DFT results

an isolated pair of neutral Co and Ir atoms, lowest electronic state found
functional: scalar-relativistic r2SCAN
energy of the next electron configuration found above the lowest (1 Å apart): 0.44 eV
energy of the next electron configuration found above the lowest (1.1 Å apart): 0.16 eV
energy of the next electron configuration found above the lowest (1.2 Å apart): 0.03 eV
energy of the next electron configuration found above the lowest (1.3 Å apart): 0.12 eV
energy of the next electron configuration found above the lowest (1.4 Å apart): 0.05 eV
energy of the next electron configuration found above the lowest (1.5 Å apart): 0.17 eV

pair of neutral N and Ta atoms in vacuum, energetically most favorable electronic state identified
functional: scalar-relativistic r2SCAN
energy of the next electron configuration found above the lowest (0.45 Å apart): 0.13 eV
energy of the next electron configuration found above the lowest (0.5 Å apart): 0.47 eV
energy of the next electron configuration found above the lowest (0.6 Å apart): 0.83 eV
energy of the next electron configuration found above the lowest (0.7 Å apart): 0.07 eV
energy of the next electron configuration found above the lowest (0.8 Å apart): 0.01 eV
energy of the next electron configuration found above the lowest (0.9 Å apart): 0.15 eV